Simulation summary

| Compound | Symmetry | Case | Theory | Energy relative to the Amm2 structure [meV/atom] |
|---|---|---|---|---|
| rhombohedral BaTiO$_3$ | - | - | rigid-ion Morse (force field) | 0.00 |
| BaSrZr2O6 | Amm2 | started as Cm | PBE | 0.00 |